DFT results

With r2SCAN-L, we obtain for TiCo7 (Fm-3m) (remark: doubtful) a density of states within about 0.2 eV of the Fermi energy of 0.968 states/eV per atom, a spin polarization ratio near the Fermi energy of -64.95 % and a largest on-site spin moment of 1.912 Bohr magnetons.
With rVV10, we obtain for palladium hafnium germanide (Pd2HfGe2) (#139) a density of states within about 0.2 eV of the Fermi energy of 0.529 states/eV per atom.
With LAK, we obtain for rhombohedral perovskite LaCuO3 (ε_[11-20] = +1%, uniaxial) a density of states within about 0.2 eV of the Fermi energy of 0.244 states/eV per atom.
With BEEF-vdW, we obtain for intermetallic TiNi4Ga3 (#139) a density of states within about 0.2 eV of the Fermi energy of 0.398 states/eV per atom.
Calculations on KOsOBr4 (C2/m) with vdW-DF-cx yield a density of states within about 0.2 eV of the Fermi energy of 0.905 states/eV per atom.
With vdW-DF, we obtain for A15 Mo3Ge (remark: doubtful) a density of states within about 0.2 eV of the Fermi energy of 0.511 states/eV per atom.
Calculations on iridium telluride (Ir3Te2) (#155) (with the lattice vectors of Pt3Te2) with WC yield a density of states within about 0.2 eV of the Fermi energy of 0.787 states/eV per atom.
Calculations on neodymium iridium antimonide (NdIrSb) (#109) with hybrid DFT (HSE06) yield a density of states within about 0.2 eV of the Fermi energy of 0.236 states/eV per atom, a spin polarization ratio near the Fermi energy of -0.59 % and a largest on-site spin moment of 2.875 Bohr magnetons.
With DFT (r2SCAN), we obtain for Sn2SiGe5C2 (#8) ((001) plane strained biaxially by +2%, remaining dimensions unchanged) a density of states within about 0.2 eV of the Fermi energy of 0.068 states/eV per atom, a ΔE vs. the undeformed cell of 9.096 meV atom⁻¹ and an average of the two in-plane principal stresses (tension taken as positive) of 3.691 GPa.
Calculations on UPt2Sn (P63/mmc) (+2.4% biaxial strain in the (0001) plane) with hybrid DFT (HSE06) yield a density of states within about 0.2 eV of the Fermi energy of 0.625 states/eV per atom, a spin polarization ratio near the Fermi energy of 10.43 % and a largest on-site spin moment of 1.983 Bohr magnetons.
With DFT (PBEsol), we obtain for ErCuO3 (R-3c) (remark: not the ground state) a density of states within about 0.2 eV of the Fermi energy of 0.613 states/eV per atom, a spin polarization ratio near the Fermi energy of -60.84 % and a largest on-site spin moment of 2.822 Bohr magnetons.
Calculations on ruthenium indium boride (Ru3In2B2) (#65) with DFT (PBEsol) yield a density of states within about 0.2 eV of the Fermi energy of 0.560 states/eV per atom, a G_VRH of 67.94 GPa, a VRH-averaged elastic modulus E of 183.3 GPa, a Poisson's ratio (Voigt–Reuss–Hill average) of 0.349, a longitudinal acoustic velocity (polycrystalline average) of 5.363 km/s and a transverse acoustic velocity v_T in polycrystalline form of 2.583 km/s.
Calculations on ZrSeTe (#156) with LAK yield a density of states within about 0.2 eV of the Fermi energy of 0.188 states/eV per atom.
With hybrid DFT (HSE06), we obtain for intermetallic ScBi (#221) a density of states within about 0.2 eV of the Fermi energy of 0.698 states/eV per atom.
Calculations on Lu6MnAs2 (P-62m) (on the lattice of Sc6MnAs2) with DFT (PBEsol) yield a density of states within about 0.2 eV of the Fermi energy of 0.762 states/eV per atom.
Calculations on MnFe2Si (Fm-3m) (+2% biaxial strain in the (001) plane, other dimensions held) with hybrid DFT (HSE06) yield a density of states within about 0.2 eV of the Fermi energy of 0.464 states/eV per atom, a spin polarization ratio near the Fermi energy of -36.20 % and a largest on-site spin moment of 3.203 Bohr magnetons.